| compound | case | theory | remark | log10 of the reactive sticking coefficient at 300 °C, neglecting site blocking by the layer |
|---|---|---|---|---|
| decomposition of surface-bound HCOOH to surface-bound COOH and H on Rh(211) with 5.6 coadsorbed Cl atoms per nm² | simulation cell of 1.07 nm² in the surface plane | harmonic transition-state theory on optB88-vdW//rev-vdW-DF2 | the same calculation in rev-vdW-DF2 missed its lab check on clean surfaces' barriers; the barrier may be too high, as the path starts above the reactants' lowest state; any barrier to entering the layer is left out | -4.6 |
| the reaction HCOOH* → HCO* + OH* on Mo(110) precovered with 1.7 (CH3)3CN per nm² | 1.75 nm² cell | harmonic transition-state theory on RPBE//rev-vdW-DF2 | any barrier to entering the layer is left out | -1.3 |
| CH3OH(a) → CH3O(a) + H(a) on Ru(0001) precovered with 1.3 1,5-COD/nm² | 1.59 nm² cell, cod: 1,5-cyclooctadiene | harmonic transition-state theory on optB88-vdW//rev-vdW-DF2 | the same calculation in rev-vdW-DF2 missed its lab check on clean surfaces' barriers; any barrier to entering the layer is left out | -2.1 |
| dissociation of Zn(C2H5)2* into Zn(C2H5)* and C2H5* on the Ir(111) surface precovered with C2H5 at 4.8 nm⁻² | simulation cell of 1.03 nm² in the surface plane | harmonic transition-state theory on optB88-vdW//rev-vdW-DF2 | the same calculation in rev-vdW-DF2 missed its lab check on clean surfaces' barriers; may be too fast, as any rise to the separated fragments isn't counted | -0.4 |